* Cl6 Ir1 Mn1 (C2): r2SCAN+U+rVV10 nearest-neighbour Ir–Cl distance 2.32 Å, nearest-neighbour Mn–Cl distance 2.48 Å